Simulation summary

Compound	Symmetry	Functional	Result
AlAuGeTe₄	I-4	HSE06+D3	calculated minimum vertical gap between the valence and conduction bands 1.12 eV; theoretical density 6.51 g/cc; ΔE vs. competing phases 42 meV per atom
K2NiF6	P-3m1	hybrid DFT (HSE06)	calculated minimum vertical gap between the valence and conduction bands 4.47 eV
LaGe3Sb3Se9S3	R3c	hybrid DFT (HSE06)	calculated minimum vertical gap between the valence and conduction bands 1.90 eV
Re₂SnO₆	P-31m	hybrid DFT (HSE06)	calculated minimum vertical gap between the valence and conduction bands 1.15 eV; calculated band gap in the presence of spin-orbit coupling 0.67 eV